{"formula": "Hf2Bi3Sb3", "sg": "Cm", "xc": "OFR2", "remark": "doubtful: it includes the strain energy of another functional's geometry", "energy of mixing from HfBi3 and HfSb3 in the Cmcm structure [meV/atom]": 6.224}